First-principles data

crystal & case & theory & remark & energy of the singlet relative to the triplet [kJ/mol] \\
\hline
gaseous IrO(Me-amd)(CO) & Me-amd: N,N'-dimethylacetamidinate & ωB97M-V//ωB97X-D3(BJ) & the singlet is spin-contaminated, so the true gap may be twice this; strong spin-orbit coupling is left out & 27.1 \\
gaseous Mo(SiF2I)I3 & - & ωB97M-V//ωB97X-D3(BJ) & the singlet is spin-contaminated, so the true gap may be twice this & 53.6 \\